First-principles data

1. BaCoN (Pnma, no. 62), neutral vacancy on the N sublattice, N-rich: DFT (r2SCAN) formation energy 2.9 eV